DFT results

r²SCAN+SOC gives Cr2Pt3 [I4/mmm] (on the lattice of V2Pt3) (remark: doubtful) a net magnetic moment of 1.15 μB/atom.

r²SCAN gives TaVB4 [P6/mmm] (2 + 2 superlattice) a density of states within about 0.4 eV of the Fermi level of 0.360 states/eV per atom.

DFT-LDA gives TaCo5 [Cmmm] a density of states within about 0.2 eV of the Fermi level of 1.169 states/eV per atom, a spin polarisation near the Fermi level of -35.57 % and a largest spin moment on one atom of 1.116 μB.

GGA-PBEsol predicts that K2MgHfTe4 [I-42m] has a mean electron effective mass of 1.11 m_e.